Simulation summary

ZnSb2O(PO4)2 (P212121) / r²SCAN shifted to the HSE06 gap / refractive index n along [100] at λ = 589 nm: 1.80 / refractive index nb at 589 nm: 1.79 / refractive index along the c axis at 589 nm: 1.83
6H-cadmium diiodide (P3m1) / r²SCAN+rVV10 shifted to the HSE06 gap / real part of the refractive index at 589 nm with the electric field perpendicular to c: 2.35 / refractive index along the c axis at 589 nm: 2.32; vs observed: CdI2 (phase not stated): refractive index = 2.7 (at 600 nm)
C20H20N2NiO10 (P-1) / r²SCAN+rVV10 shifted to the HSE06 gap / refractive index at 589 nm for light polarized at 22° to a: 1.59 / index of refraction at 589 nm along a principal axis tilted 51° from b: 1.89 / n at 589 nm along the indicatrix axis 33° from the crystallographic c axis: 2.12
strontium monoaluminate (P6₃) / r²SCAN shifted to the HSE06 gap / real part of the refractive index at 589 nm with the electric field perpendicular to c: 1.65 / refractive index along the c axis at 589 nm: 1.64; vs observed: SrAl2O4 (P21): refractive index = 1.663 (at 589 nm, greatest principal value), refractive index = 1.649 (at 589 nm, least principal value)
CaFeOSe (Cmc2₁) / r²SCAN shifted to the HSE06 gap / refractive index n along [100] at λ = 589 nm: 2.37 / refractive index nb at 589 nm: 2.21 / refractive index along the c axis at 589 nm: 2.25
BSe (Fmm2) / r²SCAN+rVV10 shifted to the HSE06 gap / refractive index n along [100] at λ = 589 nm: 2.77 / refractive index nb at 589 nm: 2.32 / refractive index along the c axis at 589 nm: 2.77
copper nickel oxide Cu₂NiO₄ (C2/c) / r²SCAN+U shifted to the HSE06 gap / n at 589 nm along the indicatrix axis 9° from the crystallographic c axis: 3.33 / principal refractive index at 589 nm (axis close to the bc-plane normal): 3.74 / index of refraction at 589 nm along a principal axis tilted 3° from b: 4.54
Tl3Nd2DyTe6 (C2/m) / r²SCAN+rVV10 shifted to the HSE06 gap / refractive index nb at 589 nm: 3.57 / refractive index at 589 nm for light polarized at 6° to a: 3.57 / refractive index at 589 nm nearly normal to the ab plane: 3.59
K2Zn2O3 (C2/m) / r²SCAN shifted to the HSE06 gap / refractive index at 589 nm nearly normal to the ab plane: 1.80 / refractive index nb at 589 nm: 1.86 / refractive index at 589 nm for light polarized at 6° to a: 1.88
rubidium lithium chromium bromide Rb₃LiCr₂Br₉ (P3̄m1) / r²SCAN+U+rVV10 shifted to the HSE06 gap / real part of the refractive index at 589 nm with the electric field perpendicular to c: 2.07 / refractive index along the c axis at 589 nm: 1.84
bismuth manganese indium oxide Bi₂MnInO₆ (P1) / r²SCAN+U shifted to the HSE06 gap / n at 589 nm along the indicatrix axis 57° from the crystallographic c axis: 2.33 / index of refraction at 589 nm along a principal axis tilted 21° from b: 2.44 / refractive index at 589 nm for light polarized at 16° to a: 2.47
Co5(TeO3)4Br2 (C2/c) / r²SCAN+U+rVV10 shifted to the HSE06 gap / refractive index at 589 nm for light polarized at 59° to a: 2.07 / n at 589 nm along the indicatrix axis 25° from the crystallographic c axis: 2.19 / refractive index nb at 589 nm: 2.20
lithium lead plutonium selenide Li₂PbPuSe₄ (P2/m) / r²SCAN shifted to the HSE06 gap / refractive index at 589 nm for light polarized at 28° to a: 2.72 / n at 589 nm along the indicatrix axis 48° from the crystallographic c axis: 2.90 / refractive index nb at 589 nm: 3.05
lithium technetium oxide Li₃Tc₂O₆ (C2/m) / r²SCAN shifted to the HSE06 gap / refractive index at 589 nm for light polarized at 52° to a: 2.21 / n at 589 nm along the indicatrix axis 36° from the crystallographic c axis: 2.70 / index of refraction at 589 nm along a principal axis tilted 7° from b: 3.84
C₁₄H₂₄Br₃CoN₄ (P1̄) / r²SCAN+rVV10 shifted to the HSE06 gap / refractive index at 589 nm for light polarized at 41° to a: 1.94 / n at 589 nm along the indicatrix axis 28° from the crystallographic c axis: 2.11 / index of refraction at 589 nm along a principal axis tilted 53° from b: 2.29
ordered Cs₀.₆Li₀.₄I (Imm2) / r²SCAN+rVV10 shifted to the HSE06 gap / refractive index n along [100] at λ = 589 nm: 1.88 / refractive index nb at 589 nm: 1.88 / refractive index along the c axis at 589 nm: 1.89
BaHf2O5 (C2/m) / r²SCAN shifted to the HSE06 gap / refractive index at 589 nm for light polarized at 4° to a: 1.97 / refractive index nb at 589 nm: 1.97 / refractive index at 589 nm nearly normal to the ab plane: 1.99
CK₂O₇PTm (P2₁/m) / r²SCAN shifted to the HSE06 gap / refractive index nb at 589 nm: 1.50 / refractive index at 589 nm for light polarized at 13° to a: 1.55 / n at 589 nm along the indicatrix axis 13° from the crystallographic c axis: 1.57
ordered Sn₀.₈₇₅Ge₀.₁₂₅O₂ (Immm) / r²SCAN shifted to the HSE06 gap / refractive index n along [100] at λ = 589 nm: 1.96 / refractive index nb at 589 nm: 1.95 / refractive index along the c axis at 589 nm: 2.03
rubidium strontium plutonium bromide RbSr₂PuBr₈ (P2/m) / r²SCAN+rVV10 shifted to the HSE06 gap / n at 589 nm along the indicatrix axis 15° from the crystallographic c axis: 1.67 / refractive index at 589 nm for light polarized at 15° to a: 1.69 / refractive index nb at 589 nm: 1.71
ITeV (P2₁/m) / r²SCAN+rVV10 shifted to the HSE06 gap / refractive index at 589 nm for light polarized at 22° to a: 2.63 / refractive index nb at 589 nm: 3.02 / n at 589 nm along the indicatrix axis 21° from the crystallographic c axis: 3.01
As₂BaO₆ (P3̄1m) / r²SCAN shifted to the HSE06 gap / real part of the refractive index at 589 nm with the electric field perpendicular to c: 1.83 / refractive index along the c axis at 589 nm: 1.81
LaYCu2O2Se2 (P4mm) / r²SCAN shifted to the HSE06 gap / real part of the refractive index at 589 nm with the electric field perpendicular to c: 2.87 / refractive index along the c axis at 589 nm: 2.70
BaO₇Te₂Zn (Ama2) / r²SCAN shifted to the HSE06 gap / refractive index n along [100] at λ = 589 nm: 2.03 / refractive index nb at 589 nm: 1.94 / refractive index along the c axis at 589 nm: 2.06